DFT results

## Rb2CoSe2 in Ibam, Co_i×, 30-site supercell, all Δμ = 0 relative to the elemental phases
GGA-PBEsol results
remark: not the ground state
formation energy E_f: 1.60 eV

## GaAlBP3 in P3m1, B_P× (site 2 of 6), 48-site supercell, all Δμ = 0 relative to the elemental phases
HSE06 results
remark: doubtful: it includes the strain energy of another functional's geometry
formation energy E_f: 3.15 eV